Calculated properties

crystal & symmetry & case & theory & remark & result \\
\hline
Bi$_2$Mg$_2$NaRb & P4mm & point defect Li$_{\mathrm{Mg}}$, substitution level 1/8 & TPSS & doubtful & total spin magnetic moment of the cell 0.274 μ_B; largest on-site spin moment 0.050 μ_B \\
AgBaTeF & P4/nmm & point defect Cd$_{\mathrm{Ag}}$, 25% Cd doping & r2SCAN+D3(BJ) & doubtful: the moment doesn't fit the electron count, so bands are partly filled on this k-mesh & total spin magnetic moment of the cell 0.824 μ_B; largest on-site spin moment 0.231 μ_B \\
Ba$_4$N$_2$HBr & R$\bar{3}$m & neutral point defect V$_{\mathrm{Ba}}$ (3-fold site), periodic cell with 32 atoms & r2SCAN+D3(BJ)-ATM & - & total spin magnetic moment of the cell 2 μ_B; largest on-site spin moment 0.625 μ_B \\
hexagonal beta-CuCNS & - & vanadium-on-Cu substitution, substitution level 1/8 & r2SCAN & - & total spin magnetic moment of the cell 4.002 μ_B; largest on-site spin moment 2.797 μ_B \\
Cs2AgCuO4 & Amm2 & neutral Cs vacancy (6-fold site), 32-atom cell & PBEsol & - & total spin magnetic moment of the cell 1 μ_B; largest on-site spin moment 0.066 μ_B \\
Fe$_2$BaP$_2$O$_8$ & R$\bar{3}$ & point defect Sn$_{\mathrm{P}}$, 12.5% Sn doping & r2SCAN+rVV10 & - & total spin magnetic moment of the cell 33 μ_B; largest on-site spin moment 3.648 μ_B \\
chalcopyrite copper indium diselenide & I$\bar{4}$2d & point defect Co$_{\mathrm{In}}$, substitution level 1/10 & EV93 & - & total spin magnetic moment of the cell 2.003 μ_B; largest on-site spin moment 2.132 μ_B \\
AuSbS$_2$ & P$\bar{1}$ & neutral point defect V$_{\mathrm{Sb}}$, periodic cell with 32 atoms & mBEEF & - & total spin magnetic moment of the cell 0.999 μ_B; largest on-site spin moment 0.208 μ_B \\
NiLa$_2$O$_4$ & Cmce & point defect Pb$_{\mathrm{La}}$, 12.5% Pb doping & PBEsol & doubtful & total spin magnetic moment of the cell 3.59 μ_B; largest on-site spin moment 0.713 μ_B \\
Cd$_3$Mg$_3$S$_2$Se$_4$ & P3m1 & point defect Cl$_{\mathrm{S}}$ (next to 4 Mg), substitution level 1/8 & HSE06 & doubtful & total spin magnetic moment of the cell 0.000 μ_B; largest on-site spin moment 0.000 μ_B \\
rock-salt CdS & Fm-3m & Sn substituting for S, 1 in 16 & PBEsol & doubtful: the moment doesn't fit the electron count, so bands are partly filled on this k-mesh & total spin magnetic moment of the cell 1.879 μ_B; largest on-site spin moment 0.358 μ_B \\
Ga$_8$Te$_3$S$_5$ & P1 & point defect P$_{\mathrm{S}}$ (site 4 of 5), substitution level 1/10 & PBEsol+D3 & doubtful & total spin magnetic moment of the cell 0.264 μ_B; largest on-site spin moment 0.024 μ_B \\
Zn$_3$MgS$_2$Te$_2$ & P3m1 & neutral point defect V$_{\mathrm{Mg}}$ (next to 1 S and 3 Te), periodic cell with 48 atoms & r2SCAN+D4 & doubtful & total spin magnetic moment of the cell 0.209 μ_B; largest on-site spin moment 0.041 μ_B \\
Al3B3As4Sb2 & P3m1 & Zn substituting for Al (site 3 of 3), 16.7% Zn & r2SCAN & doubtful & total spin magnetic moment of the cell 0.291 μ_B; largest on-site spin moment 0.047 μ_B \\
Sr3MnN3 & Cmcm & neutral N vacancy (site 2 of 2), 28-atom cell & PBEsol & - & total spin magnetic moment of the cell 1 μ_B; largest on-site spin moment 2.212 μ_B \\
manganese dioxide & Fd$\bar{3}$m & neutral point defect F$_{\mathrm{i}}$, periodic cell with 24 atoms & PBEsol & not the ground state & total spin magnetic moment of the cell 23 μ_B; largest on-site spin moment 2.577 μ_B \\
cesium iodate & Pmn2$_1$ & point defect N$_{\mathrm{O}}$ (5-fold site), substitution level 1/18 & r2SCAN & - & total spin magnetic moment of the cell 1 μ_B; largest on-site spin moment 0.696 μ_B \\
Zr2VSe6 & - & Br substituting for Se in a sheet, 1 in 24 & EV93 & doubtful & total spin magnetic moment of the cell 5.34 μ_B \\
Ga$_4$In$_2$PAs$_5$ & Cm & neutral point defect V$_{\mathrm{As}}$ (site 2 of 5), periodic cell with 36 atoms & LDA & doubtful & total spin magnetic moment of the cell 0.000 μ_B; largest on-site spin moment 0.000 μ_B \\
Y$_2$SrF$_8$ & P4/mmm & point defect O$_{\mathrm{F}}$, substitution level 1/24 & LDA & - & total spin magnetic moment of the cell 1 μ_B; largest on-site spin moment 0.843 μ_B \\
B1 strontia & - & point defect In$_{\mathrm{Sr}}$, substitution level 1/16 & HSE06 & doubtful & total spin magnetic moment of the cell 1 μ_B; largest on-site spin moment 0.363 μ_B \\
VFe4Al3 & P4/mmm & Sn substituting for Al (site 2 of 2), 1 in 12 & r2SCAN & doubtful & total spin magnetic moment of the cell 6.383 μ_B \\
AlInMgSe$_4$ & I$\bar{4}$ & point defect Ge$_{\mathrm{Al}}$, substitution level 1/8 & r2SCAN & - & total spin magnetic moment of the cell 1 μ_B; largest on-site spin moment 0.169 μ_B \\
monoclinic Ac$_{2}$CoCuO$_{6}$ & C2/m, no. 12 & neutral Cu vacancy defect, 40-atom supercell & BEEF-vdW & doubtful & total spin magnetic moment of the cell 6.074 μ_B \\
Pb8Se3Te5 & P-4m2 & neutral Te vacancy (site 4 of 4), 32-atom cell & rVV10 & - & total spin magnetic moment of the cell 0.008 μ_B; largest on-site spin moment 0.001 μ_B \\
FeCuBi2O6 & R3 & neutral Bi vacancy (site 2 of 2), 40-atom cell & r2SCAN & not the ground state & total spin magnetic moment of the cell 15 μ_B; largest on-site spin moment 2.533 μ_B \\
VLiRb$_2$F$_6$ & Fm$\bar{3}$m & point defect Ni$_{\mathrm{V}}$, substitution level 1/4 & r2SCAN & doubtful: two programs disagree under PBEsol & total spin magnetic moment of the cell 7 μ_B; largest on-site spin moment 1.756 μ_B \\
α-triphosphorus pentanitride & C2/c & point defect Se$_{\mathrm{N}}$ (site 3 of 3), substitution level 1/30 & r2SCAN & - & total spin magnetic moment of the cell 1 μ_B; largest on-site spin moment 0.097 μ_B \\
V2Pt9Au & P4/mmm & Ni substituting for Pt (site 4 of 4), 1 in 18 & LDA & doubtful & total spin magnetic moment of the cell 1.182 μ_B \\
SrGeV$_2$O$_8$ & P$\bar{3}$ & neutral point defect Vac$_{\mathrm{V}}$, periodic cell with 36 atoms & vdW-DF-cx & - & total spin magnetic moment of the cell 1 μ_B; largest on-site spin moment 0.475 μ_B \\
Al$_6$PAs$_4$Sb & Pm & neutral point defect V$_{\mathrm{Al}}$ (next to 3 As and 1 Sb), periodic cell with 24 atoms & PBEsol & doubtful & total spin magnetic moment of the cell 0.153 μ_B; largest on-site spin moment 0.032 μ_B \\
stannite Cu2CdSiTe4 & I-42m & Ti substituting for Cu, 1 in 8 & r2SCAN & doubtful: the moment doesn't fit the electron count, so bands are partly filled on this k-mesh & total spin magnetic moment of the cell 2.403 μ_B; largest on-site spin moment 1.579 μ_B \\